First-principles data

Rb$_2$TiF$_4$Cl$_2$ [C2/m]; DFT-r2SCAN; total (electronic + ionic) dielectric constant 7.2
BaHBrCl [Pm]; r2SCAN+D4; total (electronic + ionic) dielectric constant 7.9
barium dioxide [Immm]; DFT (LDA); total (electronic + ionic) dielectric constant 11.7; vs experiment: BaO2 (I4/mmm): static permittivity 10.7 (298 K, at 2 MHz)
CdZn$_5$S$_4$Se$_2$ [P3m1]; DFT-r2SCAN; total (electronic + ionic) dielectric constant 9.2